Simulation summary

Within HISS, TiCu5 (F-43m) is found to have a computed band gap of 0.0 eV.